First-principles data

| crystal | space group | method | result | experiment |
|---|---|---|---|---|
| SrMgCu2 | R3m, No. 160 | r²SCAN+D3(BJ) | volume 23 Å³ per atom | - |
| defect chalcopyrite HgAl2Se4 | - | PET-OMAD-S (machine-learned potential) | bulk modulus K 36 GPa | bulk modulus 66 GPa (defect chalcopyrite) |